{"compound": "Y2MnRuSi2", "space_group": "P-4m2", "method": "r2SCAN", "unscreened free-carrier plasma energy ħω_p [eV]": 2.79, "lowest of the three principal unscreened plasma energies [eV]": 2.49, "lowest plasmon energy [eV]": 16.29, "Q_LSP (−ε′/ε″) at 633 nm": 0.11, "solar absorptance at zero transmittance [%]": 49, "luminous transmittance T_lum for a 10 nm thin film [%]": 33}
{"compound": "Ti2AuAl3", "space_group": "P63/mmc", "method": "r2SCAN", "unscreened free-carrier plasma energy ħω_p [eV]": 2.91, "lowest of the three principal unscreened plasma energies [eV]": 2.32, "lowest plasmon energy [eV]": 17.67, "solar absorptance at zero transmittance [%]": 45, "luminous transmittance T_lum for a 10 nm thin film [%]": 24, "width of the photon-energy range with hyperbolic dispersion [eV]": 0.00}
{"compound": "L12 Rh3Th", "method": "r2SCAN", "unscreened free-carrier plasma energy ħω_p [eV]": 5.79, "lowest plasmon energy [eV]": 2.61, "optical transparency window width ΔE above the plasmon [eV]": 0.00, "Q_LSP (−ε′/ε″) at 633 nm": 0.88, "solar absorptance at zero transmittance [%]": 37, "luminous transmittance T_lum for a 10 nm thin film [%]": 38}
{"compound": "ScPd4Au4", "space_group": "I4/mmm", "method": "r2SCAN", "unscreened free-carrier plasma energy ħω_p [eV]": 5.14, "lowest of the three principal unscreened plasma energies [eV]": 4.66, "Q_LSP (−ε′/ε″) at 633 nm": 0.26, "solar absorptance at zero transmittance [%]": 40, "luminous transmittance T_lum for a 10 nm thin film [%]": 27, "width of the photon-energy range with hyperbolic dispersion [eV]": 0.00}
{"compound": "Au4CuHf", "space_group": "C2/m", "method": "r2SCAN", "unscreened free-carrier plasma energy ħω_p [eV]": 5.15, "lowest of the three principal unscreened plasma energies [eV]": 4.48, "solar absorptance at zero transmittance [%]": 45, "luminous transmittance T_lum for a 10 nm thin film [%]": 32, "width of the photon-energy range with hyperbolic dispersion [eV]": 0.00, "avg. Im ε_inter for λ from 800 to 2500 nm": 22}
{"compound": "LaCa3Se4", "space_group": "I4/mmm", "method": "r²SCAN+rVV10", "unscreened free-carrier plasma energy ħω_p [eV]": 3.25, "lowest of the three principal unscreened plasma energies [eV]": 3.00, "lowest plasmon energy [eV]": 1.34, "interband absorption onset energy [eV]": 1.54, "optical transparency window width ΔE above the plasmon [eV]": 0.20, "solar absorptance at zero transmittance [%]": 71}
{"compound": "PdCa3", "space_group": "Cmcm", "method": "r2SCAN", "unscreened free-carrier plasma energy ħω_p [eV]": 2.87, "lowest of the three principal unscreened plasma energies [eV]": 2.33, "lowest plasmon energy [eV]": 9.19, "Q_LSP (−ε′/ε″) at 633 nm": 1.4, "solar absorptance at zero transmittance [%]": 31, "luminous transmittance T_lum for a 10 nm thin film [%]": 56}
{"compound": "Ti2CuH2", "space_group": "I4/mmm", "method": "r2SCAN", "unscreened free-carrier plasma energy ħω_p [eV]": 3.04, "lowest of the three principal unscreened plasma energies [eV]": 2.17, "lowest plasmon energy [eV]": 13.18, "Q_LSP (−ε′/ε″) at 633 nm": 0.06, "solar absorptance at zero transmittance [%]": 47, "luminous transmittance T_lum for a 10 nm thin film [%]": 32}